| formula | system | theory | remark | E_vac − E_CBM [eV] |
|---|---|---|---|---|
| SnBiSbTe4 | sheet, +2% biaxial strain in its plane | DFT (PBEsol) | - | 4.63 |
| Hf2Ti2S4TeSe3 | 2D sheet, +1.5% uniaxial strain along the shortest lattice vector | DFT (r2SCAN) | doubtful | 5.40 |
| Bi2Se3 | 2D sheet | revPBE+D3 | - | 4.85 |
| PbGeO2 | 2D sheet | WC | - | 2.25 |
| ScSbSeTe2 | 2D sheet | DFT (PBE) | doubtful | 3.55 |
| BiSbSe2Te | 2D sheet | hybrid DFT (HSE06) | - | 4.78 |
| TiBr2 | 2D sheet, +1.2% uniaxial strain along the shortest lattice vector | DFT (r2SCAN) | - | 4.28 |
| MoS2 | 2D sheet | DFT (PBE) | - | 4.28 |
| In3AlGa2Se6 | 2D sheet, biaxially strained in plane by +4.8% | PW91 | doubtful | 4.68 |
| TlGaTe2 | sheet, -1.5% uniaxial strain in its plane, at right angles to a shortest lattice vector | DFT (PBEsol) | doubtful | 4.10 |
| Sb2SeTe2 | 2D sheet | DFT (r2SCAN) | doubtful | 4.71 |
| ordered W0.75Mo0.25S2 | 2D sheet, uniaxial strain εyy = -2%, y in-plane and ⊥ shortest lattice vector | DFT (PBEsol) | - | 3.92 |
| ordered MoS0.5Se1.5 | 2D sheet, +0.8% uniaxial strain along the shortest lattice vector | DFT (PBE) | doubtful | 3.87 |
| As2S3 | 2D sheet, uniaxial strain εyy = +2%, y in-plane and ⊥ shortest lattice vector | r²SCAN+D3(BJ) | - | 3.35 |
| BaSb2Te4 | 2D sheet | DFT (PBEsol) | - | 4.55 |
| GeSb2Se2Te2 | 2D sheet | HSE06@PBE | doubtful | 5.41 |
| SnGeBi4Te8 | sheet, +1.2% biaxial strain in its plane | DFT (PBEsol) | - | 4.50 |
| MnBi2S4 | 2D sheet | WC | - | 4.70 |
| Pb3GeSSe2Te | sheet | hybrid DFT (HSE06) | doubtful | 3.32 |
| BiSbTe3 | 2D sheet | r²SCAN+D4 | doubtful | 4.25 |
| GeSSe | sheet, on the lattice of SnSSe | DFT (LDA) | doubtful | 6.45 |
| Ge2SbAlS5 | 2D sheet, biaxially strained in plane by -1.6% | DFT (PBEsol) | doubtful | 4.25 |
| HgI2 | sheet | DFT (PBE) | - | 4.72 |
| ZrS2 | 2D sheet | hybrid DFT (HSE06) | - | 5.02 |
| ordered Cd0.5Zn0.5F2 | 2D sheet, +1.2% uniaxial strain along the shortest lattice vector | HSE06@PBE | - | 4.34 |
| ordered Sn0.5Ge0.5Se | 2D sheet, biaxially strained in plane by +1.5% | DFT (LDA) | - | 4.12 |
| P2SeS2 | 2D sheet, with the lattice vectors of As2SeS2 | DFT (PBE) | - | 3.76 |
| GeP | 2D sheet | DFT (PBE) | - | 3.94 |
| NiClI | 2D sheet, biaxially strained in plane by +1.2% | DFT (PBE) | doubtful | 4.47 |
| Ge2MoCrSe6 | 2D sheet | DFT (r2SCAN) | not the ground state | 4.93 |
| In3Al2GaSe6 | 2D sheet, biaxially strained in plane by +0.75% | PBE0@PBE | doubtful | 3.73 |
| InTe | 2D sheet, with the lattice vectors of InSe | SCAN | - | 3.82 |